r²SCAN gives Sm2SbN in P4/nmm a ρ of 7.42 g/cc, a ΔE vs. competing phases of 35 meV atom⁻¹ and a DOS at the Fermi level of 0.10 per eV per atom.